crystal; system; method; remark; (+1/0) charge transition level above the VBM of Si0.75Ge0.25 [eV]; EC − Et (+1/0, Si0.75Ge0.25) [eV]; Fermi level above the amorphous SiO2 VBM at which charge states +1 and 0 have equal formation energy [eV]; conduction band minimum of amorphous SiO2 minus the (+1/0) charge transition level [eV]; (0/-1) charge transition level above the VBM of Si0.75Ge0.25 [eV]; EC − Et (0/-1, Si0.75Ge0.25) [eV]
a Si vacancy near the interface of SiO2 on Si0.75Ge0.25(001) strained to Si; 0.6 Å into the Si0.75Ge0.25 from interface 2, at a site bonded to 2 O + 2 Si; HSE06; "one site in one model; one charge is only metastable; includes a wider rearrangement of the stack; not converged with the cell's size; this method missed its lab check"; -0.06; 0.97; 4.33; 3.14; 1.60; -0.69